Formula, System, Method, Remark, Result
"thermal ALD of CoSi2 films on a (110)-oriented, Co/Si-terminated CoSi2 substrate by successive exposures to Co(1,4-diisopropyl-1,4-diazabutadiene)2 and Si3H8", "doses: 10 Pa for 2 s then 100 Pa for 10 s, with 5 s purges, iPr-dad: 1,4-diisopropyl-1,4-diazabutadiene", a mean-field microkinetic model on optB88-vdW//rev-vdW-DF2 (worse than guessing on published processes), "this model missed its lab check; the model has no sink for the precursor's carbon, so any that stays limits growth; no growth of CoSi2, with solid C favoured; that may be false, as this functional puts deposition too far uphill", "net GPC (Co, 200 °C) 0.00 atoms/nm²; net GPC (Si, 200 °C) 0.00 atoms/nm²; net GPC (Co, 300 °C) 0.00 atoms/nm²; net GPC (Si, 300 °C) 0.00 atoms/nm²; net GPC (Co, 400 °C) 0.00 atoms/nm²; net GPC (Si, 400 °C) 0.00 atoms/nm²"
Co deposition on an Co(0001) substrate by thermal ALD with sequential exposures to CoCl2 and then (CH3)2NNH2, "doses: 10 Pa for 2 s then 100 Pa for 10 s, with 5 s purges", a mean-field microkinetic model on r²SCAN+rVV10//rev-vdW-DF2 (worse than guessing on published processes), "this model missed its lab check; growth may be false or begin too cold, as the functionals may put it too far downhill; no growth of Co, with solid CoCl2 favoured", "net GPC (Co, 100 °C) 0.00 atoms/nm²; net GPC (Co, 200 °C) 0.00 atoms/nm²"